DFT results

Formula, Space group, Method, Result
ZnBeS2, R3m, r2SCAN, formation energy -1.1 eV per atom
Cr3NiSi4, R3, r2SCAN, volume 12 Å³ per atom
Sr2FeRuO6, Fm-3m, HSE06, computed least direct gap 2.37 eV
Li5Cd4Al2VS12, Pm, HSE06, computed least direct gap 2.23 eV
MnGeTeO6, P4_2nm, r²SCAN+U+rVV10, net magnetic moment 0.0 μB per atom
Ge3ReO8, Pmn2_1, HSE06, largest atomic moment 1.30 μB; magnetisation 0.00 T
Gd2PdAuSe5, P-1, r²SCAN+rVV10, formation energy -1.3 eV per atom
RuPoBr6, P-1, HSE06+D3, volume 29 Å³ per atom
Ba3Ca2O5, P-3m1, r2SCAN, net magnetic moment 0.0 μB per atom
TaRhZn, Cmcm, r2SCAN, volume 15 Å³ per atom
In2TaO5, P-1, r2SCAN, volume 14 Å³ per atom
NaLiNb2O4, P-3m1, r2SCAN, formation energy -2.5 eV per atom
GeIr2O7, P21/c, r²SCAN+rVV10, largest atomic moment 0.33 μB; magnetisation 0.00 T; size of the spin polarisation at Fermi level 0.00 %; lead of parallel spins over the best other order -10 meV per magnetic atom
α-Na2MgPb, -, r2SCAN, net magnetic moment 0.0 μB per atom
Au2Sc2SnS4, Amm2, r²SCAN+rVV10, density 6.09 g/cm³; energy above competing phases 81 meV/atom; cohesive energy 4.80 eV/atom; states at Fermi level 0.10 per eV per atom
Cu3O2F2, P2_1/c, r²SCAN+U+rVV10, formation energy -1.2 eV per atom